Crystal	System	Theory	Remark	Reaction energy (each species adsorbed separately) [eV]
elementary step MoOCl4* + * → MoCl4* + O* on Mo(110)	-	optB88-vdW//rev-vdW-DF2	this method puts whole depositions too far uphill	-1.22
RuF dissociation step (RuF(a) → Ru(a) + F(a)) on Ru(0001) with an existing oxygen adlayer of 11.8 atoms/nm²	1.02 nm² cell	r2SCAN+rVV10//rev-vdW-DF2	this method puts whole depositions too far uphill; the products may have a lower form, or attract	1.03